CH3C(O)2CHC(CH3)O* → acac* + O* on the Cu(111) surface, acac: acetylacetonate | harmonic transition-state theory on r2SCAN+rVV10//rev-vdW-DF2 (remark: the same calculation in rev-vdW-DF2 missed its lab check on barriers) | 200 °C forward rate constant, log10(k/s⁻¹): 10.2 | 300 °C forward rate constant, log10(k/s⁻¹): 10.8 | 400 °C forward rate constant, log10(k/s⁻¹): 11.2 | log10 kb (s⁻¹ per site, unit coverages) at 300 °C: 6.6
wurtzite GaN alloyed with Ca and Nb at 4.17% and 2.08% of the cation sites, respectively, fully relaxed, single Ga45Ca2NbN48 SQS, single domain | GGA-PBEsol (remark: not checked against measurements) | stiffness tensor element c11: 315 GPa | stiffness tensor element c12: 125 GPa | stiffness tensor element c13: 99 GPa | stiffness tensor element c33: 336 GPa | stiffness tensor element c44: 83 GPa
splitting of surface-bound HBr into adsorbed bromine and hydrogen atoms on Si-terminated tetragonal MoSi2(112) | harmonic transition-state theory on r2SCAN+rVV10//rev-vdW-DF2 (remark: the same calculation in rev-vdW-DF2 missed its lab check on barriers) | 200 °C forward rate constant, log10(k/s⁻¹): 11.8 | 300 °C forward rate constant, log10(k/s⁻¹): 11.8 | 400 °C forward rate constant, log10(k/s⁻¹): 11.8 | log10 kb (s⁻¹ per site, unit coverages) at 300 °C: -4.5 | reactive sticking coefficient at 300 °C (log10): -0.3
amorphous InGaZnO4, O atom (bonded to 1 In, 1 Ga and 1 Zn; 2.93 Å from the defect) at an O vacancy holding one H (charge +1; as H on metal; the missing O was bonded to 1 In, 1 Ga and 1 Zn; nearest metals Zn at 1.9 Å, Ga at 2.0 Å, In at 2.2 Å, Ga at 2.6 Å and Ga at 2.9 Å) | HSE06 on r2SCAN geometries (remark: such values missed their lab check; a learned potential made the glass; the sign means little, as η is near 1) | ¹⁷O quadrupole coupling constant (C_Q): 5.48 MHz